- P42/nmc tetragonal ZrO<sub>2</sub>:(Ta,N), Ta on 6.25% of cation sites, N on 3.12% of anion sites, fully relaxed, single Zr<sub>30</sub>Ta<sub>2</sub>O<sub>62</sub>N<sub>2</sub> SQS: r2SCAN+rVV10 (remark: not checked against measurements) shortest pseudocubic lattice parameter 5.080 Å, median of the three pseudocubic lattice parameters 5.081 Å, pseudocubic long-axis length 5.213 Å
- ZrO<sub>2</sub> (polar orthorhombic Pca2₁) doped with Sr on 3.12% of the cation sublattice and charge-balanced by vacancies on 1.56% of O sites, -3% biaxial strain relative to the polar phase's (001) plane, lowest-energy orientation for this phase, one Zr<sub>31</sub>SrO<sub>63</sub> SQS cell: r²SCAN (remark: not checked against measurements) shortest pseudocubic lattice parameter 4.925 Å, median of the three pseudocubic lattice parameters 5.138 Å, pseudocubic long-axis length 5.355 Å
- antipolar orthorhombic (Pbca) ZrO2 with La on 12.5% of the cation sites and compensating vacancies on 3.12% of the O sites, with the dopants filling adjacent cation planes in turn, normal to the polar phase's a axis, Zr<sub>28</sub>La<sub>4</sub>O<sub>62</sub> cell at its equilibrium lattice parameters: r²SCAN (remark: not checked against measurements) shortest pseudocubic lattice parameter 5.116 Å, median of the three pseudocubic lattice parameters 5.174 Å, pseudocubic long-axis length 5.342 Å
- ZrO<sub>2</sub>, tetragonal, S.G. P42/nmc, 12.5% of cation sites occupied by Ti, -2% biaxial strain relative to the polar phase's (111) plane, lowest-energy orientation for this phase, one Zr<sub>28</sub>Ti<sub>4</sub>O<sub>64</sub> SQS cell: GGA-PBEsol (remark: not checked against measurements; the tetragonal cell is distorted, and is tetragonal only on average) shortest pseudocubic lattice parameter 5.040 Å, median of the three pseudocubic lattice parameters 5.048 Å, pseudocubic long-axis length 5.201 Å
- monoclinic (P21/c) ZrO2 with Sc on 6.25% of the cation sites and compensating vacancies on 1.56% of the O sites, clamped to the polar phase's (001) plane at -1% biaxial strain, in its own lowest orientation, one quasi-random Zr30Sc2O63 cell: r2SCAN+rVV10 (remark: not checked against measurements) shortest pseudocubic lattice parameter 5.009 Å, median of the three pseudocubic lattice parameters 5.208 Å, pseudocubic long-axis length 5.326 Å
- Sn-substituted Hf<sub>0.5</sub>Zr<sub>0.5</sub>O<sub>2</sub> (monoclinic, P21/c) with a Sn cation fraction of 6.25%, -2% biaxial strain relative to the polar phase's (001) plane, lowest-energy orientation for this phase, one Hf<sub>15</sub>Zr<sub>15</sub>Sn<sub>2</sub>O<sub>64</sub> SQS cell: r²SCAN (remark: not checked against measurements) shortest pseudocubic lattice parameter 4.946 Å, median of the three pseudocubic lattice parameters 5.170 Å, pseudocubic long-axis length 5.380 Å
- antipolar Pbca phase of ZrO<sub>2</sub> with 9.38% Ce substitution on the cation sublattice, fully relaxed, single Zr<sub>29</sub>Ce<sub>3</sub>O<sub>64</sub> SQS: GGA-PBEsol shortest pseudocubic lattice parameter 5.066 Å, median of the three pseudocubic lattice parameters 5.113 Å, pseudocubic long-axis length 5.270 Å
- Sr-doped antipolar orthorhombic Pbca HfO<sub>2</sub> with 3.12% Sr on the cation sites and 1.56% charge-compensating O vacancies on the O sites, +1% biaxial strain relative to the polar phase's (111) plane, lowest-energy orientation for this phase, one Hf<sub>31</sub>SrO<sub>63</sub> SQS cell: LDA (remark: not checked against measurements) shortest pseudocubic lattice parameter 4.991 Å, median of the three pseudocubic lattice parameters 5.044 Å, pseudocubic long-axis length 5.214 Å
- ZrO<sub>2</sub>, tetragonal, S.G. P42/nmc, 6.25% of cation sites occupied by Si, -2% biaxial strain relative to the polar phase's (111) plane, lowest-energy orientation for this phase, one Zr<sub>30</sub>Si<sub>2</sub>O<sub>64</sub> SQS cell: r2SCAN+rVV10 (remark: not checked against measurements) shortest pseudocubic lattice parameter 5.051 Å, median of the three pseudocubic lattice parameters 5.052 Å, pseudocubic long-axis length 5.240 Å
- Ca-doped antipolar orthorhombic Pbca ZrO<sub>2</sub> with 3.12% Ca on the cation sites and 1.56% charge-compensating O vacancies on the O sites, +1% biaxial strain relative to the polar phase's (111) plane, lowest-energy orientation for this phase, one Zr<sub>31</sub>CaO<sub>63</sub> SQS cell: GGA-PBEsol (remark: not checked against measurements) shortest pseudocubic lattice parameter 5.060 Å, median of the three pseudocubic lattice parameters 5.109 Å, pseudocubic long-axis length 5.280 Å
- monoclinic HfO<sub>2</sub>, space group P21/c, with Y on 12.5% and Ta on 12.5% of cation sites, fully relaxed, single Hf<sub>24</sub>Y<sub>4</sub>Ta<sub>4</sub>O<sub>64</sub> SQS: GGA-PBEsol (remark: not checked against measurements) shortest pseudocubic lattice parameter 5.114 Å, median of the three pseudocubic lattice parameters 5.199 Å, pseudocubic long-axis length 5.280 Å
- Ce-doped orthorhombic Pbcn HfO<sub>2</sub> with 6.25% of cation sites doped, 0% biaxial strain relative to the polar phase's (001) plane, lowest-energy orientation for this phase, one Hf<sub>30</sub>Ce<sub>2</sub>O<sub>64</sub> SQS cell: r²SCAN (remark: not checked against measurements) shortest pseudocubic lattice parameter 5.058 Å, median of the three pseudocubic lattice parameters 5.268 Å, pseudocubic long-axis length 5.642 Å
- P42/nmc tetragonal HfO<sub>2</sub> containing 3.12% indium and 3.12% tantalum on the metal sites, fully relaxed, single Hf<sub>30</sub>InTaO<sub>64</sub> SQS: GGA-PBEsol (remark: not checked against measurements; the tetragonal cell is distorted, and is tetragonal only on average; the atoms moved further after the cell was relaxed, which leaves some stress) shortest pseudocubic lattice parameter 5.050 Å, median of the three pseudocubic lattice parameters 5.052 Å, pseudocubic long-axis length 5.180 Å
- monoclinic (P21/c) Hf0.5Zr0.5O2 with Sc on 6.25% of the cation sites and compensating vacancies on 1.56% of the O sites, clamped to the polar phase's (001) plane at +1% biaxial strain, in its own lowest orientation, one quasi-random Hf15Zr15Sc2O63 cell: LDA (remark: not checked against measurements) shortest pseudocubic lattice parameter 5.046 Å, median of the three pseudocubic lattice parameters 5.192 Å, pseudocubic long-axis length 5.239 Å
- P42/nmc-phase ZrO<sub>2</sub> whose cation sites are 12.5% Dy and whose O sites are 3.12% vacant, the vacancies compensating the dopant, fully relaxed, single Zr<sub>28</sub>Dy<sub>4</sub>O<sub>62</sub> SQS: HSE06 (remark: not checked against measurements; the tetragonal cell is distorted, and is tetragonal only on average) shortest pseudocubic lattice parameter 5.129 Å, median of the three pseudocubic lattice parameters 5.130 Å, pseudocubic long-axis length 5.158 Å
- Y-doped m-ZrO<sub>2</sub> (P21/c, 12.5% cation substitution, 3.12% of O sites vacant for charge compensation, dopants filling successive cation planes normal to the polar-phase c axis), Zr<sub>28</sub>Y<sub>4</sub>O<sub>62</sub> cell at its equilibrium lattice parameters: GGA-PBEsol shortest pseudocubic lattice parameter 5.173 Å, median of the three pseudocubic lattice parameters 5.229 Å, pseudocubic long-axis length 5.327 Å
- P42/nmc-phase ZrO<sub>2</sub> whose cation sites are 9.38% Pb and whose O sites are 4.69% vacant, the vacancies compensating the dopant, fully relaxed, single Zr<sub>29</sub>Pb<sub>3</sub>O<sub>61</sub> SQS: LDA (remark: not checked against measurements; the tetragonal cell is distorted, and is tetragonal only on average) shortest pseudocubic lattice parameter 5.083 Å, median of the three pseudocubic lattice parameters 5.084 Å, pseudocubic long-axis length 5.127 Å
- tetragonal (P42/nmc) ZrO2 with N on 3.12% of the anion sites and compensating vacancies on 1.56% of the O sites, stress-free, Zr32O61N2 cell: LDA (remark: not checked against measurements) shortest pseudocubic lattice parameter 5.033 Å, median of the three pseudocubic lattice parameters 5.037 Å, pseudocubic long-axis length 5.096 Å
- Zr-doped orthorhombic Pbcn HfO<sub>2</sub> with 25% of cation sites doped, fully relaxed, single Hf<sub>24</sub>Zr<sub>8</sub>O<sub>64</sub> SQS: r²SCAN shortest pseudocubic lattice parameter 4.924 Å, median of the three pseudocubic lattice parameters 5.226 Å, pseudocubic long-axis length 5.738 Å
- P42/nmc-phase HfO<sub>2</sub> whose cation sites are 6.25% Sc and whose O sites are 1.56% vacant, the vacancies compensating the dopant, -1% biaxial strain relative to the polar phase's (001) plane, lowest-energy orientation for this phase, one Hf<sub>30</sub>Sc<sub>2</sub>O<sub>63</sub> SQS cell: LDA (remark: not checked against measurements) shortest pseudocubic lattice parameter 4.927 Å, median of the three pseudocubic lattice parameters 5.016 Å, pseudocubic long-axis length 5.123 Å
- tetragonal (P42/nmc) ZrO2 with Al on 12.5% of the cation sites and compensating vacancies on 3.12% of the O sites, with the dopants filling adjacent cation planes in turn, normal to the polar phase's a axis, Zr<sub>28</sub>Al<sub>4</sub>O<sub>62</sub> cell at its equilibrium lattice parameters: LDA (remark: not checked against measurements) shortest pseudocubic lattice parameter 5.000 Å, median of the three pseudocubic lattice parameters 5.018 Å, pseudocubic long-axis length 5.091 Å
- Sr-doped antipolar orthorhombic Pbca Hf<sub>0.5</sub>Zr<sub>0.5</sub>O<sub>2</sub> with 3.12% Sr on the cation sites and 1.56% charge-compensating O vacancies on the O sites, fully relaxed, single Zr<sub>16</sub>Hf<sub>15</sub>SrO<sub>63</sub> SQS: r²SCAN (remark: not checked against measurements) shortest pseudocubic lattice parameter 5.033 Å, median of the three pseudocubic lattice parameters 5.110 Å, pseudocubic long-axis length 5.266 Å
- monoclinic (P21/c) Hf0.5Zr0.5O2 with Ca on 9.38% of the cation sites and compensating vacancies on 4.69% of the O sites, stress-free, one quasi-random Zr15Hf14Ca3O61 cell: HSE06 (remark: not checked against measurements) shortest pseudocubic lattice parameter 5.174 Å, median of the three pseudocubic lattice parameters 5.184 Å, pseudocubic long-axis length 5.325 Å
- monoclinic Hf<sub>0.5</sub>Zr<sub>0.5</sub>O<sub>2</sub>, space group P21/c, doped with calcium (3.12% of cation sites) and containing 1.56% compensating oxygen vacancies, -3% biaxial strain relative to the polar phase's (001) plane, lowest-energy orientation for this phase, one Zr<sub>16</sub>Hf<sub>15</sub>CaO<sub>63</sub> SQS cell: r²SCAN (remark: not checked against measurements) shortest pseudocubic lattice parameter 4.904 Å, median of the three pseudocubic lattice parameters 5.111 Å, pseudocubic long-axis length 5.441 Å
- monoclinic (P21/c) ZrO2 with Y on 6.25% of the cation sites and compensating vacancies on 1.56% of the O sites, clamped to the polar phase's (111) plane at +2% biaxial strain, in its own lowest orientation, one quasi-random Zr30Y2O63 cell: GGA-PBEsol (remark: not checked against measurements) shortest pseudocubic lattice parameter 4.989 Å, median of the three pseudocubic lattice parameters 5.141 Å, pseudocubic long-axis length 5.337 Å
- antipolar orthorhombic (Pbca) HfO2 with Zr on 25% of the cation sites, with the dopants filling adjacent cation planes in turn, normal to the polar phase's b axis, stress-free, Hf24Zr8O64 cell: r2SCAN+rVV10 shortest pseudocubic lattice parameter 5.002 Å, median of the three pseudocubic lattice parameters 5.056 Å, pseudocubic long-axis length 5.229 Å
- P42/nmc-phase ZrO<sub>2</sub> whose cation sites are 6.25% Gd and whose O sites are 1.56% vacant, the vacancies compensating the dopant, 0% biaxial strain relative to the polar phase's (001) plane, lowest-energy orientation for this phase, one Zr<sub>30</sub>Gd<sub>2</sub>O<sub>63</sub> SQS cell: LDA (remark: not checked against measurements) shortest pseudocubic lattice parameter 5.040 Å, median of the three pseudocubic lattice parameters 5.043 Å, pseudocubic long-axis length 5.216 Å
- monoclinic ZrO<sub>2</sub>, space group P21/c, doped with aluminum (6.25% of cation sites) and containing 1.56% compensating oxygen vacancies, +1% biaxial strain relative to the polar phase's (001) plane, lowest-energy orientation for this phase, one Zr<sub>30</sub>Al<sub>2</sub>O<sub>63</sub> SQS cell: GGA-PBEsol (remark: not checked against measurements) shortest pseudocubic lattice parameter 5.084 Å, median of the three pseudocubic lattice parameters 5.169 Å, pseudocubic long-axis length 5.293 Å
- Sn-substituted HfO<sub>2</sub> (monoclinic, P21/c) with a Sn cation fraction of 6.25%, -2% biaxial strain relative to the polar phase's (001) plane, lowest-energy orientation for this phase, one Hf<sub>30</sub>Sn<sub>2</sub>O<sub>64</sub> SQS cell: r2SCAN+rVV10 (remark: not checked against measurements) shortest pseudocubic lattice parameter 4.915 Å, median of the three pseudocubic lattice parameters 5.130 Å, pseudocubic long-axis length 5.334 Å
- monoclinic HfO<sub>2</sub>, space group P21/c, doped with beryllium (3.12% of cation sites) and containing 1.56% compensating oxygen vacancies, +2% biaxial strain relative to the polar phase's (001) plane, lowest-energy orientation for this phase, one Hf<sub>31</sub>BeO<sub>63</sub> SQS cell: GGA-PBEsol (remark: not checked against measurements) shortest pseudocubic lattice parameter 5.094 Å, median of the three pseudocubic lattice parameters 5.133 Å, pseudocubic long-axis length 5.334 Å
- tetragonal polymorph of Hf<sub>0.5</sub>Zr<sub>0.5</sub>O<sub>2</sub> (P42/nmc), fully relaxed, single Hf<sub>16</sub>Zr<sub>16</sub>O<sub>64</sub> SQS: r²SCAN shortest pseudocubic lattice parameter 5.075 Å, median of the three pseudocubic lattice parameters 5.075 Å, pseudocubic long-axis length 5.213 Å
- antipolar orthorhombic (Pbca) HfO<sub>2</sub> with W on 12.5% of the cation sites and charge-compensating vacancies on 6.25% of the cation sites, fully relaxed, single Hf<sub>26</sub>W<sub>4</sub>O<sub>64</sub> SQS: GGA-PBEsol (remark: not checked against measurements) shortest pseudocubic lattice parameter 4.958 Å, median of the three pseudocubic lattice parameters 5.043 Å, pseudocubic long-axis length 5.197 Å